Computed values

Crystal, Space group, Method, r2SCAN gap to mean electron mass ratio E_g/m_e* [eV/mₑ]
Sc2(CN2)3, R-3c, r²SCAN, 1.74